Simulation summary

In2PAs [I-42d] (+2.4% biaxial strain in the (100) plane) was studied in GGA-PBEsol, where its E(ε) − E(0) equals 7.160 meV/atom and its average of the two in-plane principal stresses (tension taken as positive) equals 1.765 GPa.